SevenNet-0 (machine-learned potential) predicts that tetragonal IrPt (I41/amd) has a single-crystal elastic constant C44 of 85.14 GPa, a Hill-averaged Poisson ratio of 0.410, a polycrystalline longitudinal sound velocity of 4.061 km/s, a transverse elastic wave velocity in the polycrystal of 1.584 km/s and a Debye temperature from elastic constants of 215.8 K.

EAM (force field) gives tetragonal AlW4Mo5 (P4/mmm) a single-crystal elastic constant C44 of 107.5 GPa, a Hill-averaged Poisson ratio of 0.297, a polycrystalline longitudinal sound velocity of 5.509 km/s, a transverse elastic wave velocity in the polycrystal of 2.962 km/s and a Debye temperature from elastic constants of 390.9 K.